When monoclinic LaWBO$_{6}$ (space group P2$_{1}$) is calculated with r2SCAN, the La 5d orbital occupancy per atom is 1.0, the band center ε_5d − E$_{VBM}$ of occupied La states is -2.79 eV, the La 4f orbital occupancy per atom is 0.2, the band center ε_4f − E$_{VBM}$ of occupied La states is -1.78 eV, the W 5d orbital occupancy per atom is 3.1 and the band center ε_5d − E$_{VBM}$ of occupied W states is -3.61 eV. We ran r2SCAN on orthorhombic ErAu (space group Cmcm) and found that its Er 5d orbital occupancy per atom is 2.2, its band center ε_5d − E$_{F}$ of occupied Er states is -2.61 eV, its Au 5d orbital occupancy per atom is 9.5 and its band center ε_5d − E$_{F}$ of occupied Au states is -5.33 eV. When triclinic C$_{9}$H$_{14}$N$_{3}$O$_{10}$S$_{3}$Sm (space group P$\bar{1}$) is calculated with r²SCAN+rVV10, the C 2p orbital occupancy per atom is 2.2, the band center ε_2p − E$_{VBM}$ of occupied C states is -5.41 eV, the O 2p orbital occupancy per atom is 4.8, the band center ε_2p − E$_{VBM}$ of occupied O states is -3.63 eV, the S 3p orbital occupancy per atom is 3.8 and the band center ε_3p − E$_{VBM}$ of occupied S states is -2.37 eV. When tetragonal CaAg$_{4}$Au$_{8}$ (space group I4/mmm) is calculated with r2SCAN, the Ag 4d orbital occupancy per atom is 9.8, the band center ε_4d − E$_{F}$ of occupied Ag states is -4.79 eV, the Au 5d orbital occupancy per atom is 9.8 and the band center ε_5d − E$_{F}$ of occupied Au states is -4.10 eV. We ran r2SCAN on tetragonal Sr$_{2}$MgPt$_{3}$Sb$_{4}$ (space group P$\bar{4}$m2) and found that its Pt 5d orbital occupancy per atom is 9.2, its band center ε_5d − E$_{F}$ of occupied Pt states is -3.55 eV, its Sb 5s orbital occupancy per atom is 1.7, its band center ε_5s − E$_{F}$ of occupied Sb states is -9.90 eV, its Sb 5p orbital occupancy per atom is 3.9 and its band center ε_5p − E$_{F}$ of occupied Sb states is -3.62 eV. When CH3N2ORb (space group Pbca) is calculated with r²SCAN+rVV10, the N 2p orbital occupancy per atom is 4.2, the band center ε_2p − E$_{VBM}$ of occupied N states is -3.70 eV, the H 1s orbital occupancy per atom is 0.5 and the band center ε_1s − E$_{VBM}$ of occupied H states is -7.21 eV. We ran r2SCAN on tetragonal NiPd$_{6}$Zn$_{2}$ (space group P4$_{2}$/mnm) and found that its Ni 3d orbital occupancy per atom is 8.7, its band center ε_3d − E$_{F}$ of occupied Ni states is -2.26 eV, its Pd 4d orbital occupancy per atom is 9.5, its band center ε_4d − E$_{F}$ of occupied Pd states is -2.67 eV, its Zn 3d orbital occupancy per atom is 10 and its band center ε_3d − E$_{F}$ of occupied Zn states is -7.02 eV. When La3RhPd2 (space group Cmmm) is calculated with r2SCAN, the La 5d orbital occupancy per atom is 2.1, the band center ε_5d − E$_{F}$ of occupied La states is -2.46 eV, the La 4f orbital occupancy per atom is 0.2, the band center ε_4f − E$_{F}$ of occupied La states is -2.16 eV, the Rh 4d orbital occupancy per atom is 8.4 and the band center ε_4d − E$_{F}$ of occupied Rh states is -2.32 eV. We ran r2SCAN on tetragonal ordered BaHf$_{0.25}$Ti$_{0.75}$O$_{3}$ (space group I4mm) and found that its O 2p orbital occupancy per atom is 5.1 and its band center ε_2p − E$_{VBM}$ of occupied O states is -2.04 eV. We ran r2SCAN on tetragonal YbZn$_{11}$ (space group I4$_{1}$/amd) and found that its Yb 5d orbital occupancy per atom is 3.1, its band center ε_5d − E$_{F}$ of occupied Yb states is -3.21 eV, its Yb 4f orbital occupancy per atom is 13.8, its band center ε_4f − E$_{F}$ of occupied Yb states is -0.34 eV, its Zn 3d orbital occupancy per atom is 10 and its band center ε_3d − E$_{F}$ of occupied Zn states is -7.95 eV. We ran r2SCAN on orthorhombic Sc$_{3}$RuSi$_{3}$ (space group Pnma) and found that its Sc 3d orbital occupancy per atom is 1.9, its band center ε_3d − E$_{F}$ of occupied Sc states is -1.89 eV, its Ru 4d orbital occupancy per atom is 7.5, its band center ε_4d − E$_{F}$ of occupied Ru states is -2.44 eV, its Si 3p orbital occupancy per atom is 3.1 and its band center ε_3p − E$_{F}$ of occupied Si states is -3.15 eV. When Pd5AlGe (space group P4/mmm) is calculated with r2SCAN, the Ge 4p orbital occupancy per atom is 2.7 and the band center ε_4p − E$_{F}$ of occupied Ge states is -3.79 eV. We ran r2SCAN on hexagonal TiPH (space group P$\bar{6}$m2) and found that its Ti 3d orbital occupancy per atom is 3.0, its band center ε_3d − E$_{F}$ of occupied Ti states is -3.01 eV, its P 3p orbital occupancy per atom is 3.7, its band center ε_3p − E$_{F}$ of occupied P states is -3.28 eV, its H 1s orbital occupancy per atom is 1.1 and its band center ε_1s − E$_{F}$ of occupied H states is -5.62 eV. When hexagonal Cs$_{3}$Mo$_{2}$I$_{9}$ (space group P6$_{3}$/mmc) is calculated with r²SCAN+U+rVV10, the Cs 5p orbital occupancy per atom is 6.0, the band center ε_5p − E$_{VBM}$ of occupied Cs states is -7.51 eV, the Mo 4d orbital occupancy per atom is 4.8, the band center ε_4d − E$_{VBM}$ of occupied Mo states is -2.70 eV, the I 5p orbital occupancy per atom is 5.4 and the band center ε_5p − E$_{VBM}$ of occupied I states is -1.59 eV. We ran r2SCAN on tetragonal PtZn$_{4}$ (space group I4/m) and found that its Pt 5d orbital occupancy per atom is 9.4, its band center ε_5d − E$_{F}$ of occupied Pt states is -3.84 eV, its Zn 3d orbital occupancy per atom is 10 and its band center ε_3d − E$_{F}$ of occupied Zn states is -7.93 eV. When CaY2As2 (space group P4/mbm) is calculated with r2SCAN, the Y 4d orbital occupancy per atom is 2.1, the As 4s orbital occupancy per atom is 1.6, the band center ε_4s − E$_{F}$ of occupied As states is -11.05 eV, the As 4p orbital occupancy per atom is 4.1 and the band center ε_4p − E$_{F}$ of occupied As states is -3.03 eV. When rhombohedral Ca$_{5}$Pa$_{3}$N$_{8}$ (space group R$\bar{3}$m) is calculated with r2SCAN, the Pa 6d orbital occupancy per atom is 2.0, the band center ε_6d − E$_{F}$ of occupied Pa states is -4.21 eV, the Pa 5f orbital occupancy per atom is 1.5, the band center ε_5f − E$_{F}$ of occupied Pa states is -3.12 eV, the N 2p orbital occupancy per atom is 4.2 and the band center ε_2p − E$_{F}$ of occupied N states is -3.58 eV. When monoclinic AuIn$_{2}$PuO$_{8}$ (space group C2/m) is calculated with r²SCAN+U, the Au 5d orbital occupancy per atom is 8.7, the band center ε_5d − E$_{VBM}$ of occupied Au states is -3.55 eV, the In 5s orbital occupancy per atom is 0.5, the band center ε_5s − E$_{VBM}$ of occupied In states is -5.39 eV, the In 5p orbital occupancy per atom is 0.7 and the band center ε_5p − E$_{VBM}$ of occupied In states is -3.65 eV. We ran r2SCAN on Zr5GeBi2 (space group Pbam) and found that its Zr 4d orbital occupancy per atom is 3.2, its band center ε_4d − E$_{F}$ of occupied Zr states is -1.83 eV, its Ge 4s orbital occupancy per atom is 1.4, its band center ε_4s − E$_{F}$ of occupied Ge states is -8.98 eV, its Ge 4p orbital occupancy per atom is 3.0 and its band center ε_4p − E$_{F}$ of occupied Ge states is -2.79 eV. We ran r²SCAN+rVV10 on C24H26N4O4 (space group P-1) and found that its C 2p orbital occupancy per atom is 2.7, its band center ε_2p − E$_{VBM}$ of occupied C states is -4.97 eV, its H 1s orbital occupancy per atom is 0.7, its band center ε_1s − E$_{VBM}$ of occupied H states is -5.21 eV, its O 2p orbital occupancy per atom is 4.1 and its band center ε_2p − E$_{VBM}$ of occupied O states is -5.52 eV. When GdMo16O44 (space group P1) is calculated with r²SCAN+U, the Gd 5d orbital occupancy per atom is 1.0, the band center ε_5d − E$_{VBM}$ of occupied Gd states is -5.14 eV, the Gd 4f orbital occupancy per atom is 7.0, the band center ε_4f − E$_{VBM}$ of occupied Gd states is -4.49 eV, the Mo 4d orbital occupancy per atom is 3.5 and the band center ε_4d − E$_{VBM}$ of occupied Mo states is -5.53 eV. We ran r2SCAN on tetragonal V$_{3}$FePt$_{12}$ (space group P4/mmm) and found that its V 3d orbital occupancy per atom is 3.7, its band center ε_3d − E$_{F}$ of occupied V states is -2.22 eV, its Fe 3d orbital occupancy per atom is 6.3, its band center ε_3d − E$_{F}$ of occupied Fe states is -4.33 eV, its Pt 5d orbital occupancy per atom is 8.9 and its band center ε_5d − E$_{F}$ of occupied Pt states is -3.85 eV. We ran r2SCAN on triclinic CsPb$_{2}$GaF$_{8}$ (space group P$\bar{1}$) and found that its Cs 5p orbital occupancy per atom is 5.9, its band center ε_5p − E$_{VBM}$ of occupied Cs states is -5.17 eV, its Pb 6s orbital occupancy per atom is 1.9, its band center ε_6s − E$_{VBM}$ of occupied Pb states is -4.31 eV, its Pb 6p orbital occupancy per atom is 0.7 and its band center ε_6p − E$_{VBM}$ of occupied Pb states is -2.86 eV. We ran r²SCAN+rVV10 on cubic Cs$_{2}$AgAsI$_{6}$ (space group Fm$\bar{3}$m) and found that its As 4p orbital occupancy per atom is 2.7, its I 5p orbital occupancy per atom is 5.4 and its band center ε_5p − E$_{VBM}$ of occupied I states is -1.89 eV.